| Compound | Case | Functional | Remark | Thermochemical reaction threshold ΔE(0 K) [eV] |
|---|---|---|---|---|
| neutral loss of OAc on electron ionization of gaseous In(OAc)₂ (products: In(OAc)⁺ + OAc + 2 e⁻) | - | B2GP-PLYP-D3(BJ)//ωB97X-D3(BJ) | not checked against measurements | 10.87 |
| dissociative attachment process e + TiH₂Cl₂ → H⁻ + TiHCl₂ in the gas phase | - | r2SCAN-D4//ωB97X-D3(BJ) | not checked against measurements | 1.68 |
| the gas-phase ion-pair formation e⁻ + MoF5Cl → MoF5⁺ + Cl⁻ + e⁻ | - | ωB97M-V//ωB97X-D3(BJ) | not checked against measurements | 8.46 |
| the gas-phase dissociative ionization e⁻ + AlCl(NHtBu) → Al(NHtBu) + Cl⁺ + 2 e⁻ | - | PBE0-D3(BJ)//ωB97X-D3(BJ) | not checked against measurements | 16.43 |
| the gas-phase dissociative electron attachment e⁻ + GaO2 → GaO⁻ + O | - | B2GP-PLYP-D3(BJ)//ωB97X-D3(BJ) | not checked against measurements | 0.43 |
| gas-phase dissociative ionization e⁻ + Zn(SiMe3)2 → Zn(SiMe3)⁺ + SiMe3 + 2 e⁻ | - | B2GP-PLYP-D3(BJ)//ωB97X-D3(BJ) | not checked against measurements | 8.53 |
| gas-phase dissociative electron attachment e⁻ + In(OMe)3 → In(OMe)2⁻ + OCH3 | - | r2SCAN-D4//ωB97X-D3(BJ) | not checked against measurements | 0.08 |
| reaction (COF)₂(g) + e⁻ → CFCFO⁺(g) + O⁻(g) + e⁻ | parent molecule: oxalyl fluoride | ωB97M-V//ωB97X-D3(BJ) | not checked against measurements | 16.59 |